Computed values

r²SCAN+rVV10 predicts that a GaNaK2P2(101) slab [Ibam, no. 72] (outermost layer P, subsurface K2NaGa, from the bulk band edges) has an electron affinity χ of 1.76 eV.
HSE06 gives a 6H-perovskite CoBa3Sb2O9(10-10) slab (outermost layer half a layer of Ba2Co2, subsurface O, from the bulk band edges) an electron affinity χ of 1.30 eV.
r2SCAN predicts that a CdCu2GeSe2S2(010) slab [Fmm2, no. 42] (outermost layer half a layer of Cu, subsurface Se, from the bulk band edges) has an electron affinity χ of 4.87 eV.
r2SCAN gives a Cu3BaO4(111) slab [Cmmm, no. 65] (outermost layer O, subsurface Cu, from the bulk band edges) an electron affinity χ of 3.61 eV.
r2SCAN gives an yttrium scandate(101) slab [Ibca, no. 73] (outermost layer ScO2, subsurface O, from the bulk band edges) an electron affinity χ of 0.69 eV.
HSE06 gives a ScGaB2O6(10-11) slab [R-3, no. 148] (outermost layer half a layer of Ga, subsurface O, from the bulk band edges) an electron affinity χ of 2.96 eV.
r2SCAN gives a CuSrSbOSe2(10-1) slab [P2_1/m, no. 11] (outermost layer Cu, subsurface Se, from the bulk band edges) an electron affinity χ of 3.33 eV.
HSE06 gives a Mo3Se4S2(0001) slab [P3m1, no. 156] (outermost layer S, subsurface Mo, S and Se, from the bulk band edges) an electron affinity χ of 4.74 eV.